Simulation summary

PBEsol run on Al2GeS (I-42d, No. 122), -1.5% biaxial strain in the (110) plane, other dimensions held finished: minimum optical phonon frequency ω_min at the Γ point (imaginary modes negative) = 80.96 1/cm
PBEsol run on SnZnCuAgTe4 (I-4, No. 82) finished: minimum optical phonon frequency ω_min at the Γ point (imaginary modes negative) = 39.30 1/cm
PET-OMat-S (machine-learned potential) run on LiYSe2 (R3m) finished: minimum optical phonon frequency ω_min at the Γ point (imaginary modes negative) = 96.40 1/cm
r2SCAN run on ZnCu2SiSe2Te2 (Fmm2, No. 42), +2% uniaxial strain along [001], other dimensions held finished: minimum optical phonon frequency ω_min at the Γ point (imaginary modes negative) = 59.04 1/cm
HSE06 run on AlCoBa2 (R3m, No. 160) finished: minimum optical phonon frequency ω_min at the Γ point (imaginary modes negative) = 30.23 1/cm
LDA run on ZnRhIrTa (I-4m2, No. 119) finished: minimum optical phonon frequency ω_min at the Γ point (imaginary modes negative) = 137.3 1/cm
PET-MAD-S 1.6 (machine-learned potential) run on Ga3CuSb2Te2 (P-4m2, No. 115) finished: minimum optical phonon frequency ω_min at the Γ point (imaginary modes negative) = 50.81 1/cm, direction-averaged lattice contribution to the thermal conductivity at room temperature = 16.77 W/mK, κph(300 K) perpendicular to the c axis = 17.88 W/mK, c-axis component of the lattice thermal conductivity tensor at room temperature = 14.56 W/mK, isotopically pure lattice thermal conductivity κ_pure at room temperature, averaged over x, y and z = 17.16 W/mK
HSE06 run on RuTi2Si2 (Immm, No. 71), +0.8% biaxial strain in the (001) plane finished: minimum optical phonon frequency ω_min at the Γ point (imaginary modes negative) = 146.8 1/cm
r2SCAN run on MgSrC2O6 (R-3, No. 148), +1% biaxial strain in the (0001) plane finished: minimum optical phonon frequency ω_min at the Γ point (imaginary modes negative) = 87.64 1/cm, average ε∞ = 2.612, isotropically averaged refractive index n(λ → ∞) = 1.616, signed birefringence (nε − nω) = -0.171
HSE06 run on Al4Cu3W (Cmmm, No. 65) finished: minimum optical phonon frequency ω_min at the Γ point (imaginary modes negative) = 96.18 1/cm
PET-OMat-S (machine-learned potential) run on GaHg2CuSe4 (I-4, No. 82) finished: minimum optical phonon frequency ω_min at the Γ point (imaginary modes negative) = 30.39 1/cm, direction-averaged lattice contribution to the thermal conductivity at room temperature = 1.194 W/mK, κph(300 K) perpendicular to the c axis = 1.229 W/mK, c-axis component of the lattice thermal conductivity tensor at room temperature = 1.124 W/mK, isotopically pure lattice thermal conductivity κ_pure at room temperature, averaged over x, y and z = 1.197 W/mK
SevenNet-0 (machine-learned potential) run on Rb3YCl6 (R-3) finished: minimum optical phonon frequency ω_min at the Γ point (imaginary modes negative) = 22.37 1/cm
PET-OMat-S (machine-learned potential) run on SnInCu10 (C2/m, No. 12) finished: minimum optical phonon frequency ω_min at the Γ point (imaginary modes negative) = 58.03 1/cm
PET-OMat-S (machine-learned potential) run on BiMgRbBr6 (P312, No. 149), on the lattice of CsMgBiBr6 finished: minimum optical phonon frequency ω_min at the Γ point (imaginary modes negative) = 31.94 1/cm
PBEsol run on MgCu2GeTe4 (I-42m), +4.5% biaxial strain in the (001) plane finished: minimum optical phonon frequency ω_min at the Γ point (imaginary modes negative) = 43.14 1/cm
PET-MAD-S 1.6 (machine-learned potential) run on ZnPtMg2 (P4/mmm, No. 123) finished: minimum optical phonon frequency ω_min at the Γ point (imaginary modes negative) = 78.88 1/cm